We ran PBEsol on Au4B in R-3m and found that its formation energy is 0.27 eV per atom.

When Al3Co4Ta in No. 123 is calculated with MACE-MPA-0 (machine-learned potential), the shear modulus (Hill average) is 93.57 GPa, the Young's modulus (Hill average) is 241.9 GPa, the elastic constant C11 is 299.2 GPa, the elastic constant C12 is 130.8 GPa, the elastic constant C13 is 147.6 GPa and the elastic constant C33 is 298.5 GPa.

When CoCaS2O8 in No. 12 (-1% axial strain in the [100] direction) is calculated with HSE06, the volume is 12.4 Å³ per atom.

We ran PBEsol on InCr6P in No. 200 (remark: without LO-TO splitting) and found that its highest zone-center phonon frequency is 338 cm⁻¹.

When ordered Sc3Te0.5Se0.5 in No. 38 (+3% biaxial strain parallel to (001), zero out-of-plane strain) is calculated with HSE06, the energy relative to the unstrained cell is 21.33 meV/atom and the mean in-plane stress, positive in tension is 4.628 GPa.

When BiUTe in No. 129 ((001) in-plane biaxial strain of +1%) is calculated with rVV10, the volume is 31.9 Å³ per atom.

When Sc3BP4 in No. 160 is calculated with r2SCAN, the formation energy is -0.63 eV per atom.

In experiments on unstrained ZnTe (F-43m), the hole mass is 0.6 m_e (300 K). We ran PBEsol on ZnTe ([110]–[001] shear strain: +1.2%) and found that its hole mass (harmonic mean over directions) is 0.184 m_e, its energy relative to the unstrained cell is 0.396 meV/atom and its shear stress is 0.387 GPa.